Computed values

Ac₂H₂TeS [P3̄m1] was studied in DFT-r2SCAN, where its energy offset between the first and second valence bands equals 0.00 eV.

Within DFT-r2SCAN, Sc3Mg8 [R-3m] is found to have a distance between nearest magnesium atoms of 3.00 Å and a shortest Sc–Mg bond length of 3.04 Å.